DFT results

B3LYP-D4/C-PCM with 12 explicit outer waters predicts that the [Ga(H₃SiO₄)(H₂O)₅]2+ cation in aqueous media (octahedral, singlet, ligand bound by 1 O, protonated at O ×3; ligand, in any protonation state: silicate) has a mean Ga–O_ligand bond distance of 1.912 Å, a mean Ga–O(aqua) distance of 2.025 Å, a number of solute–outer water hydrogen bonds with the solute as donor of 11 and a no. of H-bonds accepted from outer H₂O of 2.

B3LYP-D4/C-PCM with 12 explicit outer waters gives aqueous-phase [Ga(HO₂)₃(H₂O)₂] (trigonal bipyramidal, singlet, ligand bound by 3 O, protonated at O ×3; ligand, in any protonation state: peroxide) a mean Ga–O_ligand bond distance of 1.908 Å, a mean Ga–O(aqua) distance of 2.026 Å, a number of solute–outer water hydrogen bonds with the solute as donor of 5 and a no. of H-bonds accepted from outer H₂O of 6.